Calculated properties

crystal; symmetry; case; functional; result
AsBa2Cu2P; P-6m2; biaxially strained by +3% in the (10-10) plane, cell otherwise fixed; HSE; average DOS within approximately ±0.2 eV of the Fermi level 0.030 states/eV per atom
Co2In3; P-3m1; -; rMS-RPBEl; "average DOS within approximately ±0.2 eV of the Fermi level 0.564 states/eV per atom; spin polarisation near the Fermi level -43.29 %; maximum spin magnetic moment on a single atom 1.104 μ_B"